First-principles data

Crystal; Space group; Case; Method; Computed band gap [eV]
FrGaP; #71; (100) surface plane, 3.9 Å thin film; HSE06 hybrid DFT; 2.2
Pd7AlGe2; #139; (100) surface plane, 8.0 Å thin film; r2SCAN meta-GGA; 0.0
ordered Zr0.5Ti0.5B2; #191; -; HSE06 hybrid DFT; 0.0
Mg3PtPd; #63; (001) surface plane, 9.1 Å thin film; rev-vdW-DF2; 0.0